formula	symmetry	system	method	remark	result
Na3Cu3As2Se2S6	No. 1	-	HLE16	-	conduction-band effective mass 0.69 m0
Li2InGaS4	No. 121	-	SCAN	doubtful: it includes the strain energy of another functional's geometry	E_form -1.2 eV/atom
TiW2Mn	P4/nmm	-	PBEsol+DMFT	-	highest long-lived on-site d-electron moment in the paramagnetic (PM) phase 0.171 μB; largest instantaneous d-shell magnetic moment 1.909 μB; mass enhancement m*/m 1.145
GeTl2S4	No. 12	-	PET-MAD-S 1.6 (machine-learned potential)	without LO-TO splitting	maximum zone-center phonon frequency (no LO-TO splitting) 300 cm-1
Ti6CSe2	No. 12	-1.2% (001) biaxial strain	DFT (r2SCAN)	-	longest Ti–X distance (X = first-shell neighbor) 2.668 Å; ε_⊥ (normal to the (001) plane) 1.092 %
Ti2CrN3	No. 139	(001) in-plane biaxial strain of -2.25%, no out-of-plane cell relaxation	hybrid DFT (HSE06)	-	max. atomic spin moment m_s 2.357 μB
LuNbS4	No. 15	-	DFT (r2SCAN)	-	E_form -1.5 eV/atom
Hf5Al	No. 189	same cell size and shape as Ti5Al	OFR2	-	calculated E_g 0.0 eV